## PtAuPb2 (space group P-3m1, No. 164)
MS2 results
formation enthalpy: -0.16 eV/atom

## HfTaMn2 (space group I41/amd, No. 141)
PET-OMat-S (machine-learned potential) results
formation enthalpy: -0.23 eV/atom

## Ag6AsPTe8 (space group Pm, No. 6)
PBEsol results
DOS near EF (about ±0.4 eV): 0.304 states/eV per atom

## YScSe (space group P4/nmm, No. 129)
LDA results
DOS near EF (about ±0.2 eV): 0.763 states/eV per atom